DFT results

Y2SeS2 in No. 71, n-type carriers | r2SCAN+SOC | Seebeck coefficient α for a doping density of 1e+18/cm³ at 900 K: -606 uV/K | Seebeck coefficient α for a doping density of 1e+19/cm³ at 900 K: -409 uV/K | Seebeck coefficient α for a doping density of 1e+20/cm³ at 900 K: -227 uV/K | Seebeck coefficient α for a doping density of 1e+21/cm³ at 900 K: -111 uV/K
Sr3LaTa3O12 in R3m | r2SCAN meta-GGA (remark: signs depend on the cell's orientation) | d22 coefficient for second-harmonic generation: 2.01 pm/V | d33 coefficient for second-harmonic generation: 0.80 pm/V | d31 coefficient for second-harmonic generation: 0.05 pm/V
Mg5CdO6 in No. 12, T = 600 K | r2SCAN meta-GGA | lattice thermal conductivity: 4.6 W m-1 K-1 | monoisotopic lattice thermal conductivity: 4.7 W m-1 K-1 | κ_lat (grain size 100 nm): 3.6 W m-1 K-1 | thermal diffusivity of the lattice: 1.2 mm²/s | volumetric heat capacity at constant volume: 3.87 MJ/(m³ K) | heat-capacity-weighted anharmonic phonon linewidth as a percentage of frequency: 4.0
Ba2RhNbO6 in Fm-3m | r2SCAN meta-GGA | E_above_hull: 12 meV atom⁻¹ | cohesive energy: 5.97 eV atom⁻¹ | calculated density: 7.08 g cm⁻³
r-boron monosulfide | r2SCAN+rVV10 | average linear thermal expansion coefficient at 100 K: 2.6 ×10⁻⁶ K⁻¹ | average linear thermal expansion coefficient at 200 K: 4.6 ×10⁻⁶ K⁻¹ | average linear thermal expansion coefficient at 300 K: 6.1 ×10⁻⁶ K⁻¹ | average linear thermal expansion coefficient at 400 K: 6.9 ×10⁻⁶ K⁻¹ | average linear thermal expansion coefficient at 500 K: 7.4 ×10⁻⁶ K⁻¹ | average linear thermal expansion coefficient at 700 K: 8.0 ×10⁻⁶ K⁻¹
CoMnS2 in P-4m2 | r2SCAN+rVV10 (remark: has imaginary modes; without LO-TO splitting) | maximum zone-center phonon frequency (no LO-TO splitting): 327 cm-1
ZnSb2F8 in No. 12, hole carriers | r2SCAN+SOC | Seebeck coefficient α for a doping density of 1e+18/cm³ at 900 K: 806 uV/K | Seebeck coefficient α for a doping density of 1e+19/cm³ at 900 K: 607 uV/K | Seebeck coefficient α for a doping density of 1e+20/cm³ at 900 K: 409 uV/K | Seebeck coefficient α for a doping density of 1e+21/cm³ at 900 K: 209 uV/K
LaCoRuO6 in No. 149 | r2SCAN+U | magnetic moment on the cobalt atom: -0.09 μB | magnetic moment on the ruthenium atom: 1.14 μB | magnetic moment on the oxygen atom: 0.07 μB
BiCu2F6 in C2/m | r2SCAN meta-GGA | DOS-weighted average phonon frequency ωav: 201 cm-1 | Debye characteristic temperature from the first moment of the phonon spectrum: 385 K | largest phonon band gap: 0 cm-1 | zero-point vibrational energy: 37.3 meV atom⁻¹ | specific heat capacity at constant volume cV (T = 298 K): 0.453 kJ/(kg K)
cubic CsPbCl3 in Pm-3m | HSE06 hybrid DFT | electronic dielectric constant: 3.52 | refr. index: 1.88 | n_max − n_min: 0.000 | below-gap reflectance: 0.093 | αe: 19.4 Å³ per formula unit
YMn3(BO3)4 in R3 | r2SCAN+U and HSE06 (remark: signs depend on the cell's orientation) | piezoelectric charge constant (d11): 3.7 pC/N | piezoelectric charge constant (d14): -0.6 pC/N | piezoelectric charge constant (d15): -2.6 pC/N | piezoelectric charge constant (d22): 0.8 pC/N | piezoelectric charge constant (d31): 0.3 pC/N | piezoelectric charge constant (d33): 0.7 pC/N
Y2AgAuO4 in No. 187, hole carriers | r2SCAN+SOC | Seebeck coefficient α for a doping density of 1e+18/cm³ at 600 K: 768 uV/K | Seebeck coefficient α for a doping density of 1e+19/cm³ at 600 K: 570 uV/K | Seebeck coefficient α for a doping density of 1e+20/cm³ at 600 K: 371 uV/K | Seebeck coefficient α for a doping density of 1e+21/cm³ at 600 K: 168 uV/K